DFT results

- a-InGaZnO₄ obtained at a quenching rate of 3 K ps⁻¹, O atom (bonded to 1 In, 1 Ga and 1 Zn; 2.74 Å from the defect) at interstitial H (charge +1; as a hydroxyl; nearest metals In at 2.6 Å, Zn at 2.6 Å, In at 2.6 Å, Ga at 2.7 Å and Zn at 2.9 Å): HSE06 on r2SCAN geometries (remark: such values missed their lab check; a learned potential made the glass; includes a lasting rearrangement of the glass) ¹⁷O C_Q 5.16 MHz